First-principles data

formula & symmetry & case & functional & remark & result & experiment \\
\hline
Mg$_2$Sn$_2$As$_3$ & R3m & neutral Mg vacancy (VMg) (3-fold site), 28-atom cell, μ$_i$ = μ$_i$(pure element) & DFT (PBE) & - & defect formation energy 1.13 eV & - \\
β-cobalt aluminide(110) surface & - & 7.9 Å thick layer & MEAM (force field) & - & surface formation energy 1.79 J/m² & - \\
V$_2$Mn(0001) surface & P-3m1 & 10.4 Å thick layer & DFT (PBE) & doubtful & surface formation energy 2.80 J/m² & - \\
Zr$_2$CSi(010) surface & Pmc2$_1$ & 5.0 Å thick layer & PET-OMat-S (machine-learned potential) & - & surface formation energy 1.89 J/m² & - \\
PtCu$_4$(10-11) surface & R-3m & 6.8 Å thick layer & MEAM (force field) & - & surface formation energy 1.43 J/m² & - \\
D022 niobium trialuminide & - & Pb-for-Al substitution (PbAl) (site 2 of 2), site fraction 1/27 & DFT (PBEsol) & doubtful: the average over energy may be far from the value at the Fermi level itself, and can even change the other way & DOS within ~0.4 eV of E$_F$ 0.171 states/eV per atom & - \\
alpha-gallium oxide(0001) surface & R-3c & 6.7 Å thick layer & DFT (PBEsol) & - & electron affinity (EA) 4.05 eV & Ga2O3 (β): electron affinity 4 eV (bulk) \\
tin dioxide(100) surface & P4$_2$/nmc & 14.4 Å thick layer & RPBE & - & theoretical E$_{gap}$ 0.39 eV & bulk SnO2 (tetragonal, P42/mnm): band gap 3.6 eV \\